## ilmenite zinc metastannate(0001) slab, film thickness 14.3 Å
PBE+D3(BJ) results
VBM depth below vacuum: 7.0 eV

## K2RhF6 in P-3m1, neutral H interstitial, 27-atom cell
HSE06 results
total spin magnetic moment of the cell: 2 Bohr magnetons
maximum site-projected spin moment: 0.624 Bohr magnetons

## NbS4Sn in P2/m, #10
LDA results
remark: doubtful: it includes the strain energy of another functional's geometry
ΔH_f: -0.8 eV per atom

## TaMoSe4 in Cm
LDA results
remark: doubtful: it includes the strain energy of another functional's geometry
ΔH_f: -0.8 eV per atom